{"formula": "Sc6S5", "sg": "C2/m, no. 12", "case": "neutral v_Sc (site 2 of 2), 33-site supercell", "xc": "r2SCAN meta-GGA", "average outward relaxation of the first-neighbor shell around the defect [Å]": -0.014, "maximum atomic displacement in the host lattice [Å]": 0.043}
{"formula": "HfZr4Ag", "sg": "P4/mmm, no. 123", "case": "neutral v_Hf, 24-site supercell", "xc": "r2SCAN meta-GGA", "average outward relaxation of the first-neighbor shell around the defect [Å]": -0.019, "maximum atomic displacement in the host lattice [Å]": 0.062}
{"formula": "YPdAl5", "sg": "P4/mmm, no. 123", "case": "neutral Pd_Al (12-fold site), 28-site supercell", "xc": "r2SCAN meta-GGA", "average outward relaxation of the first-neighbor shell around the defect [Å]": -0.049, "maximum atomic displacement in the host lattice [Å]": 0.113}
{"formula": "La2Zn2In", "sg": "P4/mbm, no. 127", "case": "neutral La_In, 30-site supercell", "xc": "r2SCAN meta-GGA", "average outward relaxation of the first-neighbor shell around the defect [Å]": 0.137, "maximum atomic displacement in the host lattice [Å]": 0.140}
{"formula": "Rh14CuAl", "sg": "P4/mmm, no. 123", "case": "neutral v_Rh (site 3 of 5), 32-site supercell", "xc": "r2SCAN meta-GGA", "average outward relaxation of the first-neighbor shell around the defect [Å]": -0.026, "maximum atomic displacement in the host lattice [Å]": 0.037}
{"formula": "ZrTa2Pt2Se10", "sg": "P-3m1", "case": "neutral Pt vacancy, 45-atom cell", "xc": "r²SCAN+D3(BJ)", "average outward relaxation of the first-neighbor shell around the defect [Å]": -0.185, "maximum atomic displacement in the host lattice [Å]": 0.541}
{"formula": "Pb5Sn3Te8", "sg": "Cmmm, no. 65", "case": "neutral v_Sn (site 2 of 2), 32-site supercell", "xc": "r2SCAN meta-GGA", "average outward relaxation of the first-neighbor shell around the defect [Å]": 0.079, "maximum atomic displacement in the host lattice [Å]": 0.206}
{"formula": "Ba2Pd4GaSb3", "sg": "P-4m2, no. 115", "case": "neutral v_Sb (4-fold site), 30-site supercell", "xc": "r2SCAN meta-GGA", "average outward relaxation of the first-neighbor shell around the defect [Å]": 0.023, "maximum atomic displacement in the host lattice [Å]": 0.131}
{"formula": "BaCaMgAu2", "sg": "I-4m2, no. 119", "case": "neutral v_Au, 25-site supercell", "xc": "r2SCAN meta-GGA", "average outward relaxation of the first-neighbor shell around the defect [Å]": 0.071, "maximum atomic displacement in the host lattice [Å]": 0.225}
{"formula": "VW5N6", "sg": "P-6m2", "case": "neutral W vacancy (site 2 of 3), 48-atom cell", "xc": "r2SCAN meta-GGA", "average outward relaxation of the first-neighbor shell around the defect [Å]": 0.005, "maximum atomic displacement in the host lattice [Å]": 0.197}
{"formula": "Cu8In3Sn", "sg": "P3m1, no. 156", "case": "neutral v_In (next to 12 Cu, 1 In and 3 Sn), 36-site supercell", "xc": "r2SCAN meta-GGA", "average outward relaxation of the first-neighbor shell around the defect [Å]": -0.070, "maximum atomic displacement in the host lattice [Å]": 0.438}
{"formula": "In3Ga3P5As", "sg": "P3m1, no. 156", "case": "neutral P_Ga (site 2 of 3), 36-site supercell", "xc": "r2SCAN meta-GGA", "average outward relaxation of the first-neighbor shell around the defect [Å]": 0.028, "maximum atomic displacement in the host lattice [Å]": 0.168}
{"formula": "Ge4Si11C", "sg": "Pm", "case": "neutral Si vacancy (site 3 of 11), 32-atom cell", "xc": "r2SCAN meta-GGA", "average outward relaxation of the first-neighbor shell around the defect [Å]": 0.384, "maximum atomic displacement in the host lattice [Å]": 0.653}
{"formula": "In5GaN5Sb", "sg": "P3m1", "case": "neutral N vacancy (site 4 of 5), 36-atom cell", "xc": "r2SCAN meta-GGA", "average outward relaxation of the first-neighbor shell around the defect [Å]": -0.098, "maximum atomic displacement in the host lattice [Å]": 0.128}
{"formula": "Pd2AuSe3", "sg": "P-3m1, no. 164", "case": "neutral v_Au, 36-site supercell", "xc": "r2SCAN meta-GGA", "average outward relaxation of the first-neighbor shell around the defect [Å]": 0.073, "maximum atomic displacement in the host lattice [Å]": 0.103}
{"formula": "Y4Sb3Bi", "sg": "Pm-3m", "case": "neutral Sb-on-Bi antisite, 32-atom cell", "xc": "r2SCAN meta-GGA", "average outward relaxation of the first-neighbor shell around the defect [Å]": -0.026, "maximum atomic displacement in the host lattice [Å]": 0.026}